pristine RuAl (110) facet, surface Ru atom (bonded to H, 6 Al and 4 Ru, and to C of the adsorbate; 0.1 Å above the adsorbate-free surface's top heavy atom) beside reacted ZnEt2 (split into C2H5Zn (on Ru) and C2H5 (on Ru)), coverage = 1.00/nm2; RPBE ΔSCF on r2SCAN+rVV10 geometries (remark: its lab check passed, but had no case like this; other products may be lower); ΔBE(Ru 3d5/2) vs. the substrate peak: 0.08 eV